Crystal, Space group, System, Functional, Remark, Pressure coefficient of the transition level's height above the valence band (0/-2) [meV/GPa], Pressure coefficient of the transition level's depth below the conduction band (0/-2) [meV/GPa]
rhombohedral LaAlO3, No. 167, "Ca_La–H_i center, in its lowest form at each charge", HSE06, "rough, as the host's stress is far from linear; the pair may not be bound; not checked against measurements", 12, -21